Computed values

| Formula | Space group | Case | Theory | Remark | Result |
|---|---|---|---|---|---|
| V-Cr-Zn compound V5Cr4Zn | No. 123 | (101)-oriented surface, film thickness 8.6 Å | DFT-PBEsol | - | surface energy 3.20 J/m² |
| magnesium manganese oxide (MgMn2O8) | No. 164 | atomically thin sheet, 2 layers thick | HSEsol | - | electron affinity 6.53 eV |
| MoNi2Si3 | R3m | (11-20) surface, 3.7 Å film | DFT (r2SCAN) | - | mean distance to the nearest neighbour 2.256 Å; distance between the film's outermost nuclei 2.356 Å; shortest distance between two atoms 2.206 Å |
| cesium lithium zirconium fluoride (CsLiZrF6) | No. 149 | (11-20)-oriented surface, film thickness 8.2 Å | hybrid DFT (HSE06) | - | electron affinity 1.99 eV |
| Ag6 Al2 Ga4 S3 Se9 | No. 1 | - | PET-OMat-S+D3(BJ) (machine-learned potential) | - | formation energy -0.50 eV per atom |
| hafnium tin oxide (Hf3SnO8) | No. 3 | - | DFT-PBEsol | - | energy of mixing from SnO2 and HfO2 in the Pbcn structure 9.818 meV/atom |
| Hf-Mn-Pd compound HfMnPd14 | No. 123 | neutral Pd monovacancy (site 2 of 5), pure-element reservoirs, 32-atom supercell | PET-OMat-S (machine-learned potential) | - | formation energy 0.98 eV |
| Al2Se5 | C2/m | - | HSE06+D3 | - | electron effective mass 0.28 electron masses |
| rhodium chromium arsenide (Rh3CrAs4) | No. 6 | - | hybrid DFT (HSE06) | - | computed band gap 0.00 eV |
| barium manganese iron phosphide (BaMnFeP2) | No. 119 | P-site S, sublattice concentration 1/10 | DFT-PBEsol | - | lattice constant a 3.789 Å; lattice constant c 12.08 Å; mean distance from the doped site to its 4 nearest neighbours 2.166 Å; change in volume per atom -0.577 % |
| barium copper oxide (Ba2Cu2O3) | No. 12 | (100)-oriented surface, film thickness 19.4 Å | hybrid DFT (HSE06) | - | surface energy 0.51 J/m² |
| Se1 Sn1 Te1 | No. 12 | (110)-oriented surface, film thickness 11.4 Å | DFT-PBEsol | - | density of states within about 0.2 eV of the Fermi level 0.388 states/eV per atom |
| rubidium barium oxide (Rb2BaO2) | No. 12 | O-site N, sublattice concentration 1/14 | vdW-DF-cx | doubtful: the moment doesn't fit the electron count, so bands are partly filled on this k-mesh | net spin moment of the cell 1.169 μB; largest spin moment on one atom 1.054 μB |
| Pd-Cu-In compound Pd4Cu3In2 | No. 12 | - | DFT (r2SCAN) | - | lattice constant a 8.255 Å; lattice constant b 4.068 Å; lattice constant c 8.198 Å; density 10.46 g/cm³; mean distance to the nearest neighbour 2.646 Å; β of the conventional cell 102.7 ° |
| Ir-Pd compound IrPd3 | No. 139 | (100)-oriented surface, film thickness 5.8 Å | DFT-PBEsol | - | surface energy 2.22 J/m² |
| titanium germanide (Ti5Ge3) | No. 69 | neutral Ge monovacancy (9-fold site), 32-atom cell, Ti-rich growth conditions | MACE-MPA-0 (machine-learned potential) | - | formation energy 1.14 eV |
| Cd2SnBr6 | C2/m | - | SOGGA | doubtful: it includes the strain energy of another functional's geometry | formation energy -0.94 eV per atom |
| ordered W0.25Mo0.75S0.5Te1.5 | No. 8 | neutral Te monovacancy (site 1 of 6), 24 atoms per supercell | r²SCAN+rVV10 | - | mean outward shift of the defect site's first shell of neighbours -0.033 Å; largest shift of a host atom 0.094 Å |
| ordered Zn0.5Cd0.5Se | No. 31 | - | DFT (r2SCAN) | doubtful: the k-mesh, or the interpolation on it, may be too coarse | reflectance at 589 nm 21.04 %; refractive index at 589 nm 2.671; extinction coefficient at 589 nm 0.233 |
| Ni-Au-In compound Ni4AuIn | No. 216 | - | DFT (r2SCAN) | not the ground state; doubtful | density of states within about 0.4 eV of the Fermi level 0.997 states/eV per atom |
| La2AgF8 | C2/m | Ba substituting for La, 1 in 6 | DFT (r2SCAN) | - | lattice constant a 7.346 Å; lattice constant b 11.60 Å; lattice constant c 4.345 Å; mean distance from the doped site to its 8 nearest neighbours 2.677 Å; change in volume per atom -8.955 % |
| Ag-Cu compound Ag3Cu2 | No. 166 | - | EAM (force field) | - | volume 15.3 Å³ per atom |
| MgCu2SiSe4 | I-42m | - | GAM | doubtful: it includes the strain energy of another functional's geometry | formation energy -0.31 eV per atom |
| calcium nickel silver germanide (CaNiAgGe) | No. 129 | (100)-oriented surface, film thickness 7.9 Å | DFT (r2SCAN) | - | surface energy 0.86 J/m² |